Computed values

With GGA-PBEsol, we obtain for hexagonal YHf2B6 (space group #191) an elastic stiffness constant C33 of 417.0 GPa, an elastic stiffness constant C44 of 238.5 GPa, a Poisson's ratio (Hill) of 0.134, a longitudinal wave velocity of the polycrystalline aggregate of 7.612 km/s, an isotropic aggregate VS of 4.950 km/s and a Debye temperature ΘD from the average sound velocity of 741.3 K.